- Sr3Ti2O5F4 (space group I4/mmm, #139), electron transport: HSE06 + SOC thermoelectric power (TEP) at 900 K with doping of 1e+18 per cubic centimetre -686 uV/K, thermoelectric power (TEP) at 900 K with doping of 1e+19 per cubic centimetre -489 uV/K, thermoelectric power (TEP) at 900 K with doping of 1e+20 per cubic centimetre -300 uV/K, thermoelectric power (TEP) at 900 K with doping of 1e+21 per cubic centimetre -161 uV/K
- tri-α-PbO2-type ZnTa2O6: DFT-r2SCAN enthalpy of formation -2.79 eV atom⁻¹
- LiSr3Be3(BO3)3F4 (space group R3m, #160): DFT-HSE06 electronic dielectric constant 2.44, optical index n 1.56, n_max − n_min 0.056, sub-gap reflectivity R 0.048, electronic polarizability volume 20.3 Å³ per formula unit
- AgScTe2 (space group P-3m1, #164), at 300 K: r2SCAN+rVV10 upper cut-off frequency enclosing 50% of the integrated spectral thermal conductivity κ(ω) 47 cm-1, upper cut-off frequency enclosing 90% of the integrated spectral thermal conductivity κ(ω) 194 cm-1
- Ruddlesden-Popper Ba2SnO4: DFT-r2SCAN vibrational free energy at 50 K 49 meV per atom, vibrational free energy at 100 K 46 meV per atom, vibrational free energy at 200 K 32 meV per atom, vibrational free energy at 298 K 9 meV per atom, vibrational free energy at 600 K -101 meV per atom, vibrational free energy at 1000 K -305 meV per atom
- Nb2Ir2InSb (space group I-42d, #122): HSE06 + SOC carrier concentration n = p in the undoped material at 600 K 2.8e+15 per cm³, carrier concentration n = p in the undoped material at 900 K 1.8e+17 per cm³
- Na2In2SiS6 (space group Cc, #9): DFT-r2SCAN (remark: signs depend on the cell's orientation) piezoelectric strain constant d11 15.9 pC/N, piezoelectric strain constant d12 -10.6 pC/N, piezoelectric strain constant d13 -7.6 pC/N, piezoelectric strain constant d15 -0.6 pC/N, piezoelectric strain constant d24 13.1 pC/N, piezoelectric strain constant d26 -6.0 pC/N
- Pr3Al4Si6 (space group P-3m1, #164): DFT-r2SCAN 1D u_rms(Pr) at 0 K 0.035 Å, 1D u_rms(Al) at 0 K 0.054 Å, 1D u_rms(Si) at 0 K 0.051 Å
- Nb3Si (space group I-4, #82), at 300 K: DFT-r2SCAN (remark: metallic, and in good metals electrons carry most of the heat; the lattice part leaves out scattering by electrons, so may be too high) intragrain lattice thermal conductivity along a for a grain size of 100 nm 3.3 W/mK, b-axis κph within one 100 nm crystallite 3.3 W/mK, κL ∥ c (within one 100 nm grain) 5.1 W/mK
- Ca2MnZrO6 (space group P21/c, #14): r2SCAN+U root mean square displacement (RMSD) of Zr along the crystallographic a axis at 298 K 0.056 Å, rms vibrational amplitude of Zr in the b direction at 298 K 0.055 Å, root mean square atomic displacement (Zr, ∥ c, 298 K) 0.057 Å, root mean square displacement (RMSD) of O along the crystallographic a axis at 298 K 0.076 Å, rms vibrational amplitude of O in the b direction at 298 K 0.077 Å, root mean square atomic displacement (O, ∥ c, 298 K) 0.078 Å
- Li8SnO6 (space group R-3), electrons: r2SCAN + SOC thermoelectric power (TEP) at 600 K with doping of 1e+18 per cubic centimetre -524 uV/K, thermoelectric power (TEP) at 600 K with doping of 1e+19 per cubic centimetre -328 uV/K, thermoelectric power (TEP) at 600 K with doping of 1e+20 per cubic centimetre -148 uV/K, thermoelectric power (TEP) at 600 K with doping of 1e+21 per cubic centimetre -41 uV/K
- CsCu3S2 (space group P-3m1, #164): r2SCAN+rVV10 avg. on-site spring constant k of Cs 30 N/m, avg. on-site spring constant k of Cu 118 N/m, avg. on-site spring constant k of S 162 N/m